HSE06 gives an interstitial H atom in wolframite-type GaTaO$_4$ (remark: further charges may be stable) an emission FWHM at room temperature for hole capture in charge state 0 of 0.71 eV.